Computed values

* aqueous conversion of [MoO2(HPO4)(OH)(H2O)2]⁻ (distorted octahedral, singlet, ligand bound by 1 phosphoryl O, protonated at phosphoryl O) to [MoO2(HPO4)(OH)(H2O)]⁻ (octahedral, singlet, ligand bound by 2 phosphoryl O, protonated at phosphoryl O), balanced by liquid water; ligand, in any protonation state: phosphate: r2SCAN-D4/SMD//B3LYP-D4 with no outer waters (remark: not checked against measurements) change in standard Gibbs free energy at 25 °C -0.8 kJ mol⁻¹
* aqueous conversion of [CoCl2(OH)(H2O)2]⁻ (trigonal bipyramidal, quartet) to [CoCl2(OH)(H2O)]⁻ (tetrahedral, quartet), balanced by liquid water: PBE0-D3(BJ)/SMD//B3LYP-D4 with no outer waters (remark: not checked against measurements) change in standard Gibbs free energy at 25 °C -17.0 kJ mol⁻¹
* aqueous conversion of [Al(C5H8NO4)(OH)(H2O)4]⁺ (octahedral, singlet, ligand bound by 1 carboxyl O, protonated at amine N) to [Al(C5H7NO4)(H2O)3]⁺ (octahedral, singlet, ligand bound by 1 amine N and 2 carboxyl O), balanced by liquid water; ligand, in any protonation state: L-glutamate: LC-ωPBE-D3(BJ)/SMD//B3LYP-D4 with no outer waters (remark: not checked against measurements) change in standard Gibbs free energy at 25 °C -22.6 kJ mol⁻¹
* aqueous conversion of [Bi(NH3)2(OH)(H2O)3]²⁺ (roughly octahedral, singlet) to [Bi(NH3)2(OH)(H2O)2]²⁺ (square pyramidal, singlet), balanced by liquid water: PBE0-D3(BJ)/SMD//B3LYP-D4 with no outer waters (remark: not checked against measurements) change in standard Gibbs free energy at 25 °C -2.7 kJ mol⁻¹
* aqueous conversion of [Hf(C6H4O2)(OH)2(H2O)2] (distorted octahedral, singlet, ligand bound by 2 phenolic O) to [Hf(C6H5O2)(OH)3(H2O)2] (octahedral, singlet, ligand bound by 1 phenolic O, protonated at phenolic O), balanced by liquid water; ligand, in any protonation state: catecholate: ωB97M-V/SMD//B3LYP-D4 with no outer waters (remark: not checked against measurements) change in standard Gibbs free energy at 25 °C 14.9 kJ mol⁻¹
* aqueous conversion of [Cu(C3H4N2)2(H2O)4]²⁺ (octahedral, doublet, ligand bound by 2 ring N, protonated at ring N ×2) to [Cu(C3H4N2)2(H2O)3]²⁺ (square pyramidal, doublet, ligand bound by 2 ring N, protonated at ring N ×2), balanced by liquid water; ligand, in any protonation state: imidazole: r2SCAN-D4/SMD//B3LYP-D4 with no outer waters (remark: not checked against measurements) change in standard Gibbs free energy at 25 °C -0.4 kJ mol⁻¹
* aqueous reaction [HfCl2(OH)3(H2O)]⁻ (OC-6, S = 0) → [HfCl2(OH)3]⁻ (TBPY-5, S = 0), balanced by liquid water: ωB97M-V/SMD//B3LYP-D4 with no outer waters (remark: not checked against measurements) change in standard Gibbs free energy at 25 °C 21.6 kJ mol⁻¹
* aqueous conversion of [MoO3(C2H4NO2)(H2O)]⁻ (distorted octahedral, singlet, ligand bound by 1 amine N and 1 carboxyl O) to [MoO3(C2H4NO2)]⁻ (trigonal bipyramidal, singlet, ligand bound by 1 amine N and 1 carboxyl O), balanced by liquid water; ligand, in any protonation state: glycinate: ωB97M-V/SMD//B3LYP-D4 with no outer waters (remark: not checked against measurements) change in standard Gibbs free energy at 25 °C -6.3 kJ mol⁻¹
* aqueous conversion of [Ga(C2H4NO2)(H2O)4]²⁺ (octahedral, singlet, ligand bound by 1 amine N and 1 carboxyl O) to [Ga(C2H5NO2)(OH)(H2O)4]²⁺ (octahedral, singlet, ligand bound by 1 carboxyl O, protonated at amine N), balanced by liquid water; ligand, in any protonation state: glycinate: LC-ωPBE-D3(BJ)/SMD//B3LYP-D4 with no outer waters (remark: not checked against measurements) change in standard Gibbs free energy at 25 °C 11.8 kJ mol⁻¹
* aqueous conversion of [Zr(OH)2(H2O)6]²⁺ (dodecahedral, singlet) to [Zr(OH)2(H2O)4]²⁺ (octahedral, singlet), balanced by liquid water: LC-ωPBE-D3(BJ)/SMD//B3LYP-D4 with no outer waters (remark: not checked against measurements) change in standard Gibbs free energy at 25 °C -20.5 kJ mol⁻¹
* aqueous conversion of [Ru(C6H5O7)(OH)(H2O)2]⁻ (octahedral, doublet, ligand bound by 1 alcohol O and 2 carboxyl O, protonated at carboxyl O) to [Ru(C6H4O7)(H2O)3]⁻ (octahedral, doublet, ligand bound by 1 alcohol O and 2 carboxyl O), balanced by liquid water; ligand, in any protonation state: citrate: LC-ωPBE-D3(BJ)/SMD//B3LYP-D4 with no outer waters (remark: not checked against measurements) change in standard Gibbs free energy at 25 °C 18.6 kJ mol⁻¹
* the aqueous conversion of [Ti(C2H5O2)(OH)3] (distorted trigonal bipyramidal, singlet, ligand bound by 1 alcohol O and 1 alcohol OH, protonated at coordinated alcohol O) to [Ti(C2H5O2)(OH)3(H2O)2] (octahedral, singlet, ligand bound by 1 alcohol O, protonated at alcohol O), balanced by liquid water; ligand, in any protonation state: ethylene glycol: r2SCAN-D4/SMD//B3LYP-D4 with no outer waters (remark: not checked against measurements) change in standard Gibbs free energy at 25 °C 23.3 kJ mol⁻¹